a-InGaZnO4 (cooling rate 270 K/ps), Zn atom (bonded to 4 O; 3.58 Å from the defect) at interstitial H (charge -1; as H on metal; nearest metals Zn at 1.6 Å, In at 2.1 Å, Ga at 2.3 Å, Ga at 2.9 Å and Ga at 3.0 Å); r2SCAN meta-GGA (remark: not checked against measurements; a learned potential made the glass; usually not the lowest form at this charge; without the cell's charged background, about 0.2 eV higher per unit of positive charge; with the core hole its sign may differ); initial-state Zn 1s binding-energy shift (relative to its element's mean in the defect-free film): 0.00 eV; initial-state Zn 1s binding-energy shift (relative to the same atom without the defect): -0.06 eV